First-principles data

Q: What does DFT-PBE give for GaInNAs (P3m1)?
A: The average DOS within approximately ±0.2 eV of the Fermi level is 0.112 states/eV per atom.

Task: estimate the DFT-PBE result for a B2 AlRu(110) slab (d_slab = 4.2 Å).
Answer: average DOS within approximately ±0.2 eV of the Fermi level 1.573 states/eV per atom

Task: estimate the r2SCAN+SOC result for the (111) surface of NaTh3 (Pm-3m) (14.3 Å film) (remark: doubtful).
Answer: average DOS within approximately ±0.2 eV of the Fermi level 1.333 states/eV per atom

Q: What does DFT-PBE give for 1T-NiTe2?
A: The average DOS within approximately ±0.2 eV of the Fermi level is 0.562 states/eV per atom and the ⟨vF⟩ is 5.629 10⁵ m/s.